DFT-HSE06 run on monoclinic HfO2 [P21/c], Zr on Hf's site next to a vacancy of O, charge +1, spin 1/2, on the O site with 3 Hf at a mean 2.08 Å, about C1 symmetry, nucleus: O with 3 Hf at 2.04 to 2.17 Å, 3.73 Å from the atom with the most spin finished: site-projected net spin of p character (PAW sphere) = 0.006 electrons
DFT-r2SCAN run on amorphous In-Ga-O with In:Ga = 1:2, Ga atom (neighbours O at 1.80, 1.85 and 1.90 Å; H at 1.66 Å; nearest metal Ga at 3.07 Å; 1.66 Å from the defect) at an O vacancy holding one H (charge +1; as H on metal; the missing O was bonded to 1 In and 2 Ga; nearest metals Ga at 1.7 Å, In at 2.2 Å, Ga at 2.4 Å, In at 3.2 Å and Ga at 3.6 Å) (remark: such values missed their lab check; a learned potential made the glass) finished: quadrupole interaction constant C_Q of the ⁷¹Ga nucleus = -18.4 MHz, asymmetry ηQ of the quadrupole coupling tensor = 0.73
DFT-HSE06 run on fluorine-on-oxygen substitutional defect in InGaZnO4 (amorphous, low density, 4.75 g/cm³), site mean (remark: a learned potential made the glass; not checked against measurements) finished: Fermi level, counted upwards from the conduction band minimum, at which the ion takes two electrons and parts into a neutral O vacancy and a distant ion (charge +1) = 0.25 eV
DFT-r2SCAN run on hexagonal GaN, Al-N pair (Al_Ga–N_i), charge +2, C1 symmetry, local vibrational mode: the 3rd highest of 8 (remark: may lie within the host's longitudinal optical band) finished: ω_harm = 774 1/cm, harmonic vibrational frequency (72-site supercell, single k-point) = 783 1/cm
DFT-r2SCAN run on AlCo [Pm-3m, cubic], under uniaxial strain perpendicular to (100), in-plane lattice parameters fixed (remark: run without spin, though a magnetic state lies lower at the highest stress) finished: E_strain at tensile strain ε = 18% = 234.4 meV atom⁻¹, E_strain at tensile strain ε = 21% = 299.7 meV atom⁻¹, E_strain at tensile strain ε = 24% = 368.6 meV atom⁻¹, E_strain at tensile strain ε = 27% = 440.1 meV atom⁻¹
B3LYP-D4/C-PCM run on first intermediate in the aqueous oxidation of the Si-As bond of SiH2(OH)-AsH2 (a cluster model of arsenic-doped silicon) by H2O2 with HCl, 3 further explicit waters, etchant at 1 mol/L, its parts already together, multistep oxidation; at this point: adduct finished: Si-As bond distance (bond to the leaving group) = 2.388 Å
r2SCAN+rVV10 run on a-SiO2 with 4.1 surface OH sites per nm², band of the antisymmetric C-H stretch of CH2 bonded to C and N (mixed with the symmetric C-H stretch of CH3 bonded to C; the higher in wavenumber of 2 such; one mode per cell) at the reacting site before the step (O)2Hf(NEtMe)2* + H2O → (O)2Hf(NEtMe)(OH)* + HNEtMe (earlier: Hf(NEtMe)4 binds at O-H and loses NEtMe as HNEtMe, then the grafted group loses NEtMe as HNEtMe to another O-H), in-plane cell area of 1.5 nm² (remark: not checked against measurements; one small patch, and a learned potential made the glass) finished: surface-normal component of the infrared intensity per cell = 10 km/mol
transition-state theory on r2SCAN+rVV10 run on clean InP(110) slab, reaction NH3(g) → NH2* + H* (dissociative adsorption; NH2 goes to the In atom and H to the P atom) at two bonded surface atoms (bare In and bare P), in-plane supercell area of 1.47 nm² (remark: this method missed its lab check on barriers) finished: log10 of the reaction rate per free site (s⁻¹) from the gas phase at 1 Torr and 400 °C = -3.1, log10 of the reaction rate per free site (s⁻¹) from the gas phase at 1 Torr and 550 °C = -2.1, log10 of the reaction rate per free site (s⁻¹) from the gas phase at 1 Torr and 700 °C = -1.4, base-10 logarithm of the forward reaction rate constant (s⁻¹) from the adsorbed complex at 400 °C = -1.8, base-10 logarithm of the forward reaction rate constant (s⁻¹) from the adsorbed complex at 550 °C = 0.8, base-10 logarithm of the forward reaction rate constant (s⁻¹) from the adsorbed complex at 700 °C = 2.6
DFT-HSE06 run on ZrSiO4 [I41/amd], Al on Si's site next to Al on Si's site, charge -1, spin 1/2, about Cs symmetry (remark: this charge is never the stable one) finished: total spin population on the Al atoms = -0.01 electrons, total spin population on the O atoms = 1.03 electrons, total spin population on the Si atoms = 0.00 electrons, total spin population on the Zr atoms = -0.02 electrons
rev-vdW-DF2 run on H-saturated Si(100)-2×1 (two H per dimer, one on each Si), band of the O-C stretch of CH3 bonded to O (mixed with the symmetric Hf-O stretch of O bonded to C and Hf; the higher in wavenumber of 2 such; one mode per cell) at the reacting site after the step Si-H* + Hf(OMe)4 → Si-Hf(OMe)3* + MeOH, in-plane cell area of 1.2 nm² (remark: not checked against measurements; the product may have lower forms) finished: surface-normal component of the infrared intensity per cell = 95 km/mol
rev-vdW-DF2 run on adsorbate-free Rh(111) surface, ordered monolayer of the sulfonic acid C8H18O3S (R-SO3H → RSO3* + ½ H2, R = octyl), 1-molecule cell, 3.22 molecules/nm² (remark: this kind of calculation missed its lab check) finished: ML thickness (top atom of uncoated substrate to top atom of film, leaving out H) = 9.6 Å
DFT-r2SCAN run on zinc-blende GaSb [F-43m], vacancy of Sb, net spin 1 μB at charge 0 and 0 μB at charge -1 (remark: one charge is never the lowest (negative U); the same atoms are lower as another defect; one vibration describes it poorly; such barriers missed their lab check, and real ones can be far lower) finished: Eb,n (classical, CC diagram, q = 0 before capture) = 0.12 eV
DFT-HSE06 run on BN [F-43m], Cu on B's site, charge -1, spin 1/2, about Cs symmetry, nucleus: N with 3 B at 1.49 to 1.51 Å and 1 Cu at 1.81 Å, 1.81 Å from the atom with the most spin, mean of 2 alike finished: site-projected net spin of p character (PAW sphere) = 0.055 electrons
HSE06 (partly with r2SCAN force constants) + T-matrix and Boltzmann transport run on c-In2O3, Pb at the In position (PbIn), 1 × 10²⁰ cm⁻³ defects in the +1 charge state on C2 indium sites, excluding phonon scattering by free carriers (remark: the same calculation in r2SCAN missed its lab check on dopants that give free carriers) finished: mean rate of pure mass-difference scattering of phonons by defects at 0.5 THz = 0.0098 ns⁻¹, mean rate of pure mass-difference scattering of phonons by defects at 1 THz = 0.17 ns⁻¹, mean rate of pure mass-difference scattering of phonons by defects at 1.5 THz = 1.1 ns⁻¹, mean rate of pure mass-difference scattering of phonons by defects at 2 THz = 5.6 ns⁻¹, mean rate of pure mass-difference scattering of phonons by defects at 3 THz = 34 ns⁻¹, mean rate of pure mass-difference scattering of phonons by defects at 4 THz = 31 ns⁻¹
PBEsol on HSE06 geometries run on wurtzite ZnO [P63mc, hexagonal], Cu-S pair (CuZn–SO), charge +2, spin 1/2, about C1 symmetry, nucleus: Zn with 4 O at 1.91 to 2.03 Å and 1 Cu at 2.59 Å, 2.59 Å from the atom with the most spin (remark: the sign means little, as η is near 1) finished: zinc-67 nuclear quadrupole coupling constant (NQCC) = 15.6 MHz
r2SCAN+rVV10 run on hydrogenated amorphous carbon (a-C:H) with 36% H (modelled as C96H54), reaction C=C + NH3 → C(NH2)-CH of one molecule with one C=C bond, at one 1.36 Å bond picked for a low transition state, with the attacked C bonded to 3 C, and the double bond's other C to 3 C at angles of 117° and 124° to the bond, at the transition state (remark: the glass is a bond-switching model) finished: Bader charge on C at the site of attack = 0.30 e, Bader atomic charge of the other C in the double bond = -0.17 e, partial charge (Bader) on the molecule's N = -1.16 e, net Bader charge on the transferring H = 0.41 e
rev-vdW-DF2 run on Ru(hfac)2(CO)2 adsorbed on Ru(0001) precovered with 13.2 Al per nm², 1.59 nm² cell, hfac: hexafluoroacetylacetonate (remark: this method missed its lab check on clean surfaces; the surface itself rearranges; an adsorbed state may be short-lived; the search may have missed a lower arrangement of the layer) finished: adsorption energy E_ads (negative = bound) = -2.64 eV
DFT-r2SCAN run on additional molybdenum atom in an a-C:H matrix with 36 atomic percent hydrogen, in charge state 0, mean value across supercells (remark: the glass is a bond-switching model) finished: Q_Bader(Mo) at the saddle point of the migration path = 1.07 e, distortion energy of the amorphous matrix at the saddle point for migration = 4.58 eV
DFT-r2SCAN run on amorphous Ga-Zn-O with Ga:Zn = 5:1, O atom (neighbours Ga at 1.87 Å (which has 4 O), Ga at 1.92 Å (4 O), Ga at 1.92 Å (4 O); 2.08 Å from the defect) at an O vacancy (charge +2; the missing O was bonded to 4 Ga; nearest metals Ga at 2.0 Å, Ga at 2.1 Å, Ga at 2.3 Å, Ga at 2.4 Å and Ga at 3.6 Å) (remark: such values missed their lab check; a learned potential made the glass) finished: C_Q (e²qQ/h) of ¹⁷O = 7.43 MHz, asymmetry ηQ of the quadrupole coupling tensor = 0.17
DFT-PBEsol run on β-Si3N4(0001) with NH2 and NH coverages of 6.0 and 6.0 nm⁻², band of the C-C stretch of CH2 bonded to C and Si (mixed with the rock of CH3 bonded to C; C-C stretch of CH3 bonded to C; the lower in wavenumber of 2 such; one mode per cell) at the reacting site after the step N-H* + Si(nPr)Cl3 → N-Si(nPr)Cl2* + HCl, in-plane cell area of 1.5 nm² (remark: not checked against measurements; the product may have lower forms; rough, from few k-points) finished: infrared band strength per cell, summed over the two in-plane axes = 23 km/mol
DFT-HSE06 run on zincblende GaAs [F-43m, cubic], W at the Ga position (WGa), most favourable atomic arrangement for each defect charge (remark: the spin is unsure) finished: ε(+1/0) − E_VBM at ΔV/V = -1.5% (hydrostatic) = 0.915 eV, ε(+1/0) − E_VBM at ΔV/V = +1.5% (hydrostatic) = 0.942 eV, ε(+1/0) − E_VBM at -2% (001) biaxial strain, lowest-energy orientation = 0.797 eV, ε(+1/0) − E_VBM at +2% (001) biaxial strain, lowest-energy orientation = 0.788 eV, (+1/0) charge transition level above the VBM at -1% strain under uniaxial stress along [110], most favorable defect orientation = 0.857 eV, (+1/0) charge transition level above the VBM at +1% strain under uniaxial stress along [110], most favorable defect orientation = 0.896 eV
r2SCAN molecular dynamics run on monolayer of MoS2, one impact of a neutral 25 eV Ne atom, incident along the normal, aimed at a point 0.1 Å from the highest Mo atom, on a line that passes 1.77 Å from S at the top and 1.80 Å from S at the top, slab at 0 K, depths below the host's highest atom, negative above it (remark: one trajectory, not a mean) finished: instantaneous penetration depth of the projectile at 32.2 fs = -0.19 Å, instantaneous penetration depth of the projectile at 40.3 fs = -0.85 Å, instantaneous penetration depth of the projectile at 47.9 fs = -1.50 Å, instantaneous penetration depth of the projectile at 55.2 fs = -2.15 Å
harmonic transition-state theory on optB88-vdW//rev-vdW-DF2 run on reaction HfH(cyclo[CCHCHCHCH])(Cp)* → HfH(Cp)* + cyclo[CCHCHCHCH]* on Hf/N-terminated HfN(100) (remark: the same calculation in rev-vdW-DF2 missed its lab check on barriers; the saddle has no imaginary mode on a rigid slab) finished: log10 of the rate constant of the forward reaction in s⁻¹ at 200 °C = -1.7, log10 of the rate constant of the forward reaction in s⁻¹ at 300 °C = 0.9, log10 of the rate constant of the forward reaction in s⁻¹ at 400 °C = 2.7, log10 kb (s⁻¹ per site, unit coverages) at 300 °C = 7.9
RPBE//r2SCAN+rVV10 run on HfF4(-111) surface, reaction HfCl2* + 2 F* → Hf vacancy + HfF2Cl2(g) at a top Hf atom (originally bonded to 6 F), surface area of 1.78 nm² per cell (remark: not checked against measurements) finished: desorption energy of the volatile etch product = 0.96 eV
DFT-r2SCAN run on amorphous In-Ga-Zn oxide (In:Ga:Zn = 1:2:1), O atom (bonded to 1 In, 1 Ga and 2 Zn; 2.78 Å from the defect) at an O vacancy holding one H (charge -1; as H on metal; the missing O was bonded to 1 In, 1 Ga and 1 Zn; nearest metals In at 1.6 Å, Zn at 1.9 Å, Ga at 2.1 Å, Ga at 3.1 Å and Ga at 3.3 Å) (remark: such values missed their lab check; a learned potential made the glass; it may ionize in a larger cell; metals trap two of the electrons, and in HSE06 such forms are almost never as stable as charge +1; includes a lasting rearrangement of the glass) finished: C_Q (e²qQ/h) of ¹⁷O = 3.38 MHz, asymmetry ηQ of the quadrupole coupling tensor = 0.40
RPBE on r2SCAN geometries run on Al3Ni2 [P-3m1, trigonal], Hf diffusion via vacancies, begun from Hf on an Ni site and an Ni vacancy, lowest pair configuration with Hf relocated to an Al site (remark: the same calculation in r2SCAN missed its lab check; may not be converged with the cell's size; an upper bound) finished: Q at fixed vacancy concentration = 0.57 eV
HSE06 ΔSCF on r2SCAN geometries run on amorphous Ga-Zn-O with Ga:Zn = 1:1, Zn atom (neighbours O at 1.95, 1.99, 2.11 and 2.26 Å; nearest metal Ga at 3.04 Å; 3.37 Å from the defect) at an O vacancy (charge +2; the missing O was bonded to 2 Ga and 2 Zn; nearest metals Ga at 1.8 Å, Ga at 2.0 Å, Zn at 2.1 Å, Zn at 2.6 Å and Zn at 3.4 Å) (remark: not checked against measurements; a learned potential made the glass; without the cell's charged background, about 0.2 eV higher per unit of positive charge) finished: Zn 2p chemical shift in binding energy, referenced to the average of all Zn sites in the defect-free film = 0.83 eV
rev-vdW-DF2 run on clean (0001) facet of α-phase Al2O3, ordered monolayer of the thiol C12H23F3S (R-SH → RS* + H*, R = 12,12,12-trifluorododecyl, H* on a surface anion) (remark: this kind of calculation missed its lab check; at one density or more, protons moved, so the layer isn't quite the equation's product; at one density or more, includes a rearrangement of the surface; at one density or more, a surface atom has sunk, which raises the work function, and another form may be as low) finished: SAM packing density with the lowest energy per adsorbate (2.56 vs 3.41 vs 3.83) = 3.83 molecules/nm²
DD-PBE0 on HSE06 geometries run on MgO [Fm-3m], Li on Mg's site next to N on O's site, charge 0, spin 1, about C2v symmetry, nucleus: Mg with 5 O at 2.00 to 2.09 Å and 1 N at 2.25 Å, 2.25 Å from the atom with the most spin (remark: the isotropic part lacks core polarization) finished: ²⁵Mg isotropic hyperfine coupling constant = 0.52 MHz, anisotropic ²⁵Mg hyperfine coupling constant b (A∥ = a + 2b) = -0.83 MHz
PBEsol ΔSCF on r2SCAN+rVV10 geometries run on bare Cu(111) slab, C atom (in CH3; bonded to 3 H, and to 3 Cu of the surface; one of 2 alike) of the adsorbed product of the step AlMe* → Al* + Me* (earlier: AlMe3 monomer dissociates at its bond to Me, then the fragment gives Me to the face), surface coverage 1.14 nm⁻² (remark: not checked against measurements; the product may have lower forms) finished: vacuum-referenced C 1s BE shift (adsorbate-free substrate's work function added) from the vapor-phase AlMe3 value for C with bonds to 3 H and Al = -0.85 eV
r2SCAN on HSE06 geometries run on wurtzite AlN [P63mc, hexagonal], Pd at the Al position (PdAl), charge 0, spin 3/2, about C3v symmetry, nucleus: Al with 4 N at 1.89 to 1.91 Å, 4.98 Å from the atom with the most spin (remark: the isotropic part lacks core polarization) finished: a_iso(²⁷Al) = 2.00 MHz, b(²⁷Al) = (A∥ − A_iso)/2 = 0.38 MHz
HSE06 ΔSCF on r2SCAN geometries run on amorphous Ga-Zn oxide (Ga:Zn = 1:2), Zn atom (neighbours O at 1.93, 2.00 and 2.01 Å; H at 1.59 Å; nearest metal Zn at 2.74 Å; 1.59 Å from the defect) at an O vacancy holding one H (charge -1; as H on metal; the missing O was bonded to 1 Ga and 3 Zn; nearest metals Ga at 1.7 Å, Zn at 1.9 Å, Zn at 2.1 Å, Zn at 2.3 Å and Ga at 3.5 Å) (remark: not checked against measurements; a learned potential made the glass; metals trap two of the electrons, and in HSE06 such forms are almost never as stable as charge +1; without the cell's charged background, about 0.2 eV higher per unit of positive charge) finished: Zn 2p chemical shift in binding energy, referenced to the average of all Zn sites in the defect-free film = -0.14 eV